[r2SCAN meta-GGA] UPtGe [Imm2]: germanium 4s occupation number per atom = 1.3, occupied Ge 4s band centre relative to EF = -9.05 eV, germanium 4p occupation number per atom = 2.7, occupied Ge 4p band centre relative to EF = -3.33 eV